First-principles data

Crystal & Symmetry & Case & Theory & Result \\
\hline
LiMoO2(PO4) & P21/c, No. 14 & at T = 300 K & r2SCAN meta-GGA & lattice contribution to the thermal conductivity 1.4 W/mK; isotope-pure lattice thermal conductivity (LTC) 1.5 W/mK; κL at 100 nm grain size 1.3 W/mK; phonon thermal diffusivity Dph 0.65 mm²/s; volumetric heat capacity at constant volume 2.23 MJ/(m³ K); heat-capacity-weighted anharmonic linewidth-to-frequency ratio in percent 6.3 \\
Ga7AlSb8 & F-43m & at 600 K & r²SCAN+rVV10 & lattice contribution to the thermal conductivity 15 W/mK; isotope-pure lattice thermal conductivity (LTC) 15 W/mK; κL at 100 nm grain size 5.3 W/mK; phonon thermal diffusivity Dph 10 mm²/s; volumetric heat capacity at constant volume 1.43 MJ/(m³ K); heat-capacity-weighted anharmonic linewidth-to-frequency ratio in percent 1.2 \\
SrBe2N2 & I4/mcm, No. 140 & at T = 600 K & r2SCAN meta-GGA & lattice contribution to the thermal conductivity 8.2 W/mK; isotope-pure lattice thermal conductivity (LTC) 8.2 W/mK; κL at 100 nm grain size 7.1 W/mK; phonon thermal diffusivity Dph 2.7 mm²/s; volumetric heat capacity at constant volume 3.00 MJ/(m³ K); heat-capacity-weighted anharmonic linewidth-to-frequency ratio in percent 2.8 \\
CsTmSiS4 & P212121 & at 300 K & r²SCAN+rVV10 & lattice contribution to the thermal conductivity 1.0 W/mK; isotope-pure lattice thermal conductivity (LTC) 1.0 W/mK; κL at 100 nm grain size 0.84 W/mK; phonon thermal diffusivity Dph 0.71 mm²/s; volumetric heat capacity at constant volume 1.41 MJ/(m³ K); heat-capacity-weighted anharmonic linewidth-to-frequency ratio in percent 2.4 \\
Ca3Te2S & P-3m1, No. 164 & at T = 300 K & r²SCAN+rVV10 & phononic part of the thermal conductivity for heat flow along the crystallographic a axis 4.6 W/mK; LTC along the b-axis 4.6 W/mK; κ_lat (c axis) 4.5 W/mK \\
Ba2RhTaO6 & P63/mmc, No. 194 & at T = 600 K & r2SCAN meta-GGA & lattice contribution to the thermal conductivity 2.7 W/mK; isotope-pure lattice thermal conductivity (LTC) 2.7 W/mK; κL at 100 nm grain size 2.3 W/mK; phonon thermal diffusivity Dph 0.95 mm²/s; volumetric heat capacity at constant volume 2.82 MJ/(m³ K); heat-capacity-weighted anharmonic linewidth-to-frequency ratio in percent 2.9 \\
vysotskite (palladium monosulfide) & - & at T = 600 K & r2SCAN meta-GGA & phononic part of the thermal conductivity for heat flow along the crystallographic a axis 10 W/mK; LTC along the b-axis 10 W/mK; κ_lat (c axis) 8.1 W/mK \\
BaInP & Pnma, No. 62 & at T = 600 K & r²SCAN+rVV10 & lattice contribution to the thermal conductivity 1.6 W/mK; isotope-pure lattice thermal conductivity (LTC) 1.6 W/mK; κL at 100 nm grain size 1.2 W/mK; phonon thermal diffusivity Dph 1.2 mm²/s; volumetric heat capacity at constant volume 1.37 MJ/(m³ K); heat-capacity-weighted anharmonic linewidth-to-frequency ratio in percent 5.6 \\
K2CaMgSb2 & P-4m2 & at 600 K & r²SCAN+rVV10 & lattice contribution to the thermal conductivity 1.0 W/mK; isotope-pure lattice thermal conductivity (LTC) 1.0 W/mK; κL at 100 nm grain size 0.84 W/mK; phonon thermal diffusivity Dph 0.85 mm²/s; volumetric heat capacity at constant volume 1.18 MJ/(m³ K); heat-capacity-weighted anharmonic linewidth-to-frequency ratio in percent 5.6 \\
Gd2S3 (gadolinium(III) sulfide) & Pnma, No. 62 & at T = 300 K & r2SCAN meta-GGA & lattice contribution to the thermal conductivity 2.5 W/mK; isotope-pure lattice thermal conductivity (LTC) 2.5 W/mK; κL at 100 nm grain size 1.9 W/mK; phonon thermal diffusivity Dph 1.4 mm²/s; volumetric heat capacity at constant volume 1.73 MJ/(m³ K); heat-capacity-weighted anharmonic linewidth-to-frequency ratio in percent 2.2 \\
ZnNi4O5 & C2/m, No. 12 & at T = 600 K & r²SCAN+U & phononic part of the thermal conductivity for heat flow along the crystallographic a axis 8.4 W/mK; LTC along the b-axis 10 W/mK; κ_lat (c axis) 8.5 W/mK \\
Gd4Hf3O12 & P-1, No. 2 & at T = 600 K & r2SCAN meta-GGA & lattice contribution to the thermal conductivity 3.5 W/mK; isotope-pure lattice thermal conductivity (LTC) 3.5 W/mK; κL at 100 nm grain size 2.7 W/mK; phonon thermal diffusivity Dph 1.2 mm²/s; volumetric heat capacity at constant volume 2.87 MJ/(m³ K); heat-capacity-weighted anharmonic linewidth-to-frequency ratio in percent 4.3 \\